Task: estimate the HSE06 result for NiCuS2 in P-4m2.
Answer: calculated bandgap 0.2 eV

Q: What does HSE06 give for LuSeO3F in P21/m?
A: The calculated bandgap is 5.4 eV.

Q: What does HSE06 give for Rh2Ni2GeSi in P4mm?
A: The calculated bandgap is 0.0 eV.

Q: What does HSE06 give for TiZnRbCl6 in C2?
A: The calculated bandgap is 2.8 eV.

Task: estimate the HSE06 result for CrK3Rb3Cl8 in C2/m.
Answer: calculated bandgap 3.4 eV

Q: What does HSE06 give for Zr6FeCl15 in Im-3m?
A: The calculated bandgap is 0.6 eV.

Task: estimate the r²SCAN result for La3TiIn12 in P4/mmm.
Answer: calculated bandgap 0.0 eV

Q: What does r²SCAN give for Cs3Pb2C3O9I in C2/m?
A: The calculated bandgap is 3.8 eV.